First-principles data

Q: What does r2SCAN give for Ni4Cu7Ga (space group P63)?
A: The density is 9.23 g/cm³, the energy above competing phases is 44 meV/atom, the cohesive energy is 4.11 eV/atom and the states at Fermi level is 0.46 per eV per atom.

Task: estimate the r2SCAN result for MoBAs (space group Cmmm).
Answer: density 7.04 g/cm³, cohesive energy 5.08 eV/atom and states at Fermi level 0.26 per eV per atom

Task: estimate the r2SCAN result for CuZnSc2GaO6 (space group P21/m).
Answer: density 4.88 g/cm³, energy above competing phases 26 meV/atom and cohesive energy 5.61 eV/atom

Task: estimate the r2SCAN result for CoNi2 (space group P-3m1).
Answer: density 9.23 g/cm³, energy above competing phases 19 meV/atom, cohesive energy 4.68 eV/atom and states at Fermi level 0.98 per eV per atom